PBEsol, Reuss's bound at 300 K run on LuAu₂Si₂ (I4/mmm) finished: Reuss bulk modulus at 300 K by PBEsol = 121 GPa